Simulation summary

PBEsol ΔSCF on r²SCAN+rVV10 geometries predicts that a surface Mo atom (bonded to 10 Mo, and to Cl and Hf of the adsorbate; 0.1 Å above the adsorbate-free surface's top heavy atom; one of 3 alike) beside the adsorbed product of the step HfCl4 → HfCl3* + Cl* on clean Mo(110) surface (coverage 0.89 per nm²) (remark: its lab check passed, but had no case like this; the product may have lower forms) has a core-level Mo 3d5/2 binding energy (from the Fermi level, calibrated to one measured line) of 227.77 eV and a core-level Mo 3d5/2 binding-energy shift (relative to the substrate's own line) of -0.12 eV.
PBEsol ΔSCF on r²SCAN+rVV10 geometries gives a Mo atom (bonded to 2 O and 2 Cl, and to Ni of the surface) of intact adsorbed MoO2Cl2 on bare NiAl(110) (coverage 1.08 per nm²) (remark: its lab check passed, but had no case like this; its calibration, in a metal, may not carry over; less sure for a transition metal in a compound) a core-level Mo 3d5/2 binding energy (from the Fermi level, calibrated to one measured line) of 229.09 eV.
HSE06 ΔSCF on r²SCAN+rVV10 geometries gives a Mo atom (bonded to 6 C) of intact adsorbed Mo(CO)6 on bare Si(100), with buckled dimers (p(2×2)) (coverage 0.85 per nm²) (remark: its lab check passed, but had no case like this; its calibration, in a metal, may not carry over; at best metastable, as a reacted form is lower; less sure for a transition metal in a compound) a core-level Mo 3d5/2 binding energy (from the vacuum level of the adsorbate-free surface, calibrated to one measured line) of 233.55 eV.
PBEsol ΔSCF on r²SCAN+rVV10 geometries predicts that a Mo atom (in Cl4Mo; bonded to 4 Cl, and to 2 W of the surface) of the adsorbed product of the step MoCl5 → MoCl4* + Cl* on clean W(110) surface (coverage 0.88 per nm²) (remark: its lab check passed, but had no case like this; its calibration, in a metal, may not carry over; the product may have lower forms; less sure for a transition metal in a compound) has a core-level Mo 3d5/2 binding energy (from the Fermi level, calibrated to one measured line) of 227.79 eV.
PBEsol ΔSCF on r²SCAN+rVV10 geometries gives a Mo atom (in Cl3MoO; bonded to O and 3 Cl, and to O of the surface) of reacted MoOCl4 (split into Cl3MoO (on O) and Cl (on Si)) on amorphous SiO2 with a surface fluorine density of 4.1 nm⁻² (coverage 0.69 per nm²) (remark: its lab check passed, but had no case like this; one small patch, and a learned potential made the glass; the surface is metastable, as it has a lower form; its calibration, in a metal, may not carry over; other products may be lower; less sure, as electrons probably drifted into a level that the hole pulls down; functionals disagree widely; less sure for a transition metal in a compound) a core-level Mo 3d5/2 binding energy (from the vacuum level of the adsorbate-free surface, calibrated to one measured line) of 238.97 eV.
PBEsol ΔSCF on r²SCAN+rVV10 geometries gives a Mo atom (bonded to 5 Cl, and to 3 Cu of the surface) of intact adsorbed MoCl5 on clean Cu(111) surface (coverage 1.14 per nm²) (remark: its lab check passed, but had no case like this; its calibration, in a metal, may not carry over; about the mean of a spin-split line; may include a change of magnetic state; less sure for a transition metal in a compound) a core-level Mo 3d5/2 binding energy (from the Fermi level, calibrated to one measured line) of 228.41 eV.
r²SCAN ΔSCF gives a Mo atom (bonded to 1 O at 2.00 Å and 10 Mo at 2.57 to 3.18 Å; in the electrode's outer plane) in a stack of monoclinic HfO2(010) between Mo(110) electrodes with 5.6 more O per nm² (remark: atoms' shifts narrowly missed their lab check; one small model of the interface) a core-level Mo 3d5/2 binding energy (from the Fermi level, calibrated to one measured line) of 227.96 eV and a core-level Mo 3d binding-energy shift (relative to the mean line inside the electrode) of -0.18 eV.
PBEsol ΔSCF on r²SCAN+rVV10 geometries predicts that a Mo atom (in Cl3MoO; bonded to O and 3 Cl, and to 2 Ir of the surface) of reacted MoOCl4 (split into Cl3MoO (on Ir) and Cl (on Ir)) on clean Ir(111) surface (coverage 0.98 per nm²) (remark: its lab check passed, but had no case like this; its calibration, in a metal, may not carry over; other products may be lower; less sure for a transition metal in a compound) has a core-level Mo 3d5/2 binding energy (from the Fermi level, calibrated to one measured line) of 229.18 eV.